Simulation summary

With HSE06 on r²SCAN geometries, we obtain for an O atom (bonded to 1 In, 1 Ga and 1 Zn; 3.85 Å from the defect) at an O vacancy (charge +2; the missing O was bonded to 2 In and 1 Ga; nearest metals In at 2.3 Å, Ga at 2.6 Å, In at 2.8 Å, Zn at 3.0 Å and In at 3.8 Å) in amorphous In-Ga-Zn-O (In:Ga:Zn = 4:1:1) (remark: such values missed their lab check; a learned potential made the glass) a C_Q(¹⁷O) of 5.78 MHz.

Calculations on an ordered monolayer of the sulfonic acid C4H10O3S (R-SO3H → RSO3* + H*, R = butyl, H* on a surface anion) on hexagonal La$_{2}$O$_{3}$, clean (0001) surface (areal density 3.74 nm⁻², 2-molecule supercell) with optB88-vdW on rev-vdW-DF2 geometries (remark: not checked against measurements; includes a rearrangement of the surface) yield a reaction energy per molecule relative to the uncoated surface and gas-phase molecules (negative = favorable) of -3.08 eV.

Calculations on interstitial C near the interface of HfO2/SiO2 on Si(001) (model 2) (0.1 Å into the amorphous SiO2 from interface 3, the second interface of SiO2 with HfO2, bonded to 2 O + 1 Si at charge +2, bonded to 1 Hf + 1 O + 1 Si at charge -1) with TASK (remark: one site in one model; one charge is only metastable; includes a wider rearrangement of the stack; not converged with the cell's size; the same calculation in HSE06 missed its lab check) yield a trap energy E$_{T}$ − E$_{V}$ for the +1/0 transition, referenced to the Si valence band of -0.22 eV.

With harmonic transition-state theory on rev-vdW-DF2, we obtain for the bimolecular surface reaction of Al(CH$_{3}$)$_{3}$ and WOF$_{4}$ adsorbates to Al(CH$_{3}$)$_{3}$F and WOF$_{3}$ adsorbates on the (110) face of tungsten (remark: this method missed its lab check on barriers; a pose with a barely broken bond is lower; further bonds break past the saddle) a log10 of the reverse rate coefficient in s⁻¹ per surface site at 300 °C, for unit coverages of the reacting species of 5.3.

With PBEsol on HSE06 geometries, we obtain for a nearest-neighbor W$_\text{Hf}$–H$_\text{i}$ pair in hafnium zirconate (#7) (polar orthorhombic phase, Hf and Zr in alternate (001) planes, charge +1, spin 1, about C1 symmetry, nucleus: Zr with 7 O at 2.03 to 2.27 Å, 3.37 Å from the atom with the most spin) (remark: hardly checked against measurements for such a metal; the isotropic part lacks core polarization) an axial hyperfine parameter b of ⁹¹Zr (defined by A∥ = a + 2b) of -0.29 MHz.

Calculations on an O atom (bonded to 2 In and 2 Zn; 3.54 Å from the defect) at an O vacancy holding one H (charge -1; as H on metal; the missing O was bonded to 2 In and 1 Ga; nearest metals Ga at 1.6 Å, In at 1.7 Å, In at 2.4 Å, Zn at 3.3 Å and Zn at 3.7 Å) in amorphous In-Ga-Zn-O (In:Ga:Zn = 5:1:6) with r2SCAN meta-GGA (remark: not checked against measurements; a learned potential made the glass; it may ionize in a larger cell; metals trap two of the electrons, and in HSE06 such forms are almost never as stable as charge +1; without the cell's charged background, about 0.2 eV higher per unit of positive charge; with the core hole its sign may differ) yield a ΔE$_{B}$(O 1s, initial state) with respect to the pristine-film O average of 0.24 eV and an O 1s binding energy shift in the initial-state approximation, relative to the same atom without the defect of -0.01 eV.

With r²SCAN-D4//ωB97X-D3(BJ), we obtain for the gas-phase insertion IrCl3 + SiF2 → Ir(SiClF2)Cl2 (remark: the same calculation in ωB97M-V missed its lab check on transition metals' reaction enthalpies; strong spin-orbit coupling is left out) a ΔH$_{rxn}$ at 298 K of -334.5 kJ/mol.

With r²SCAN+rVV10, we obtain for the band of the symmetric Mo-C stretch of CH2 bonded to C and three Mo (mixed with the skeletal bend at CH2 bonded to C and three Mo; skeletal bend at Mo bonded to C and 10 Mo; one mode per cell) at the reacting site before the step Et* + H* → C2H6 (earlier: C2H6 dissociates at a bond to H) on bare Mo(110) surface (cell area 1.1 nm²) (remark: such values missed their lab check in r2SCAN+rVV10) a ν̃_harm of 434 cm-1 and a harmonic wavenumber after deuteration (H → D) of 402 cm-1.

Calculations on the reaction SiH3Cl* → SiH2Cl* + H* on Si-terminated MnP-type RhSi(011) (axes b < a < c) precovered with 4.4 PF3 per nm² (1.58 nm² cell) with RPBE//rev-vdW-DF2 (remark: not checked against measurements; an adsorbed state may be short-lived) yield an energy change of the surface reaction, each species adsorbed on its own of 0.43 eV.

With optB86b-vdW on r²SCAN geometries, we obtain for Ta migration by the vacancy mechanism in Ni2Si (Pnma) (on Ni's site, paired with a vacancy of Ni, axes b < a < c) (remark: not checked against measurements; activation energies built on it missed their lab check) an E$_{m}$ along [010] of 1.69 eV, an upper bound on the migration barrier for three-dimensional diffusion of 2.13 eV and a highest saddle-point energy for solute jumps, relative to the most stable solute–vacancy pair of 1.43 eV.

With HSE06 ΔSCF on r²SCAN geometries, we obtain for a nearest-neighbor Cu$_\text{Ga}$–H$_\text{i}$ pair in ZB gallium monoarsenide (charge -1, atom: Cu with 1 H at 1.72 Å and 3 As at 2.32 Å, part of the defect) (remark: such values missed their lab check, which had only other elements; one k-point can split like atoms by about 0.3 eV) a Cu 2p BE shift referenced to the copper-on-gallium defect with charge -2 of 0.66 eV.

Calculations on a Ga atom (neighbours O at 1.87, 1.88, 1.89 and 1.89 Å; nearest metal In at 2.90 Å; 2.15 Å from the defect) at an O vacancy (charge +2; the missing O was bonded to 1 In and 2 Ga; nearest metals Ga at 2.1 Å, Ga at 2.2 Å, In at 2.3 Å, Ga at 3.2 Å and In at 3.5 Å) in amorphous In-Ga oxide (In:Ga = 2:1) with r2SCAN meta-GGA (remark: such values missed their lab check; a learned potential made the glass) yield a gallium-71 quadrupolar coupling C_Q of 29.2 MHz and an asymmetry parameter η of the electric field gradient tensor of 0.42.